We ran r²SCAN on Sc2GaN3 (Immm) (+1.2% biaxial strain in the (001) plane) and found that its calculated bandgap is 1.29 eV.
When BiAlO3 (Amm2) is calculated with HSE, the calculated bandgap is 3.54 eV.
We ran MS-PBEl on VMgSi (P4/nmm) (4 GPa) and found that its calculated bandgap is 0.00 eV.
When Ir2CuAgAl4 (C222) is calculated with HSE, the calculated bandgap is 0.00 eV.